First-principles data

Task: estimate the GGA-PBEsol result for Ni substituting for Ag in LaAgCdP2 (P3m1) (1 in 9) (remark: doubtful: the k-mesh, or the interpolation on it, may be too coarse).
Answer: net spin moment of the cell 0.500 μB and largest spin moment on one atom 0.230 μB

Task: estimate the HSE result for the (001) surface of HfCo4Ge6 (I-42m) (4.3 Å film) (remark: doubtful: it includes the strain energy of another functional's geometry).
Answer: surface energy 1.68 J/m²

Q: What does PET-OMat-S (machine-learned potential) give for HfZr2TiSe8 (C2/m) (remark: doubtful: it includes the strain energy of another functional's geometry)?
A: The energy of formation is -1.27 eV per atom.

Q: What does BEEF-vdW give for intermetallic Nb$_2$RhCo$_2$ (P4/mbm, #127)?
A: The density of states within about 0.2 eV of the Fermi level is 0.807 states/eV per atom.

Q: What does HSE give for a neutral O vacancy defect (next to 1 Sn and 1 Ti) in barium titanium tin oxide (Ba$_3$Ti$_2$SnO$_9$) (P$\bar{3}$m1, #164) (30-atom simulation cell)?
A: The calculated widest gap near the Fermi level is 2.523 eV and the calculated gap between filled and empty levels is 2.523 eV.

Q: What does HSE give for GdS2 (P21/c)?
A: The largest spin moment on one atom is 7.015 μB.

Q: What does HISS give for a neutral Al vacancy defect in Ti$_2$MnPt$_2$PdAl$_2$ (P$\bar{4}$m2, #115) (32-atom simulation cell)?
A: The density of states within about 0.4 eV of the Fermi level is 0.321 states/eV per atom.

Q: What does HSE give for a neutral N vacancy defect in strontium rhodium nitride (Sr$_3$RhN$_3$) (P6$_3$/m, #176) (28-atom simulation cell)?
A: The density of states within about 0.4 eV of the Fermi level is 0.260 states/eV per atom.